First-principles data

| Compound | System | Method | Remark | E_t − E_v (0/-1), Ge [eV] |
|---|---|---|---|---|
| near-interface Si vacancy at pseudomorphic Ge on Si(001) | 2.1 Å into Si from interface 1, 4-fold Si-coordinated site | HISS | one site in one model; one charge is only metastable; the defect moves or rebonds away from this site; a nearby site is lower; a lower state of another sort isn't counted; the same calculation in HSE06 missed its lab check | -0.71 |